otherwise H-passivated (111) surface of Si, band of the Si-H stretch of SiH bonded to three Si (2 modes per cell) at the reacting site before the step SiH2Cl2(g) → SiHCl2* + H* (at two neighbouring top atoms (bare Si and bare Si)), lateral cell size 1.2 nm² / rev-vdW-DF2 / intensity-weighted harmonic frequency ΣI_iω_i/ΣI_i: 2072 cm^-1
HF on clean GaAs(110), associative (non-dissociative) adsorption at 0.74 nm⁻² / ωB97M-V//r²SCAN+rVV10 (remark: the same calculation in r2SCAN+rVV10 missed its lab check) / E_slab+ads − E_slab − E_ads,free: -0.51 eV
near-interface V_O, a-Al2O3 on bixbyite In2O3(001), 7.3 Å into the bixbyite In2O3 from interface 1, at a site bonded to 4 In, Fermi level at the VBM of bixbyite In2O3, against O2 molecules / HISS (remark: one site in one model; not converged with the cell's size; not checked against measurements) / formation energy, charge state +2: -2.19 eV
single Mo adatom on H/Ru(0001) (θ_H = 1 ML in fcc hollows) / r²SCAN+rVV10 / d_TS(ad–H), shortest, lowest-barrier hop: 1.84 Å / z_TS − z_top(clean) for the lowest-barrier hop: 0.78 Å / Bader charge at the transition state of the lowest-barrier hop: 0.74 e / magnitude of the adatom's Hirshfeld spin moment at the transition state of the lowest-barrier hop: 0.00 μ_B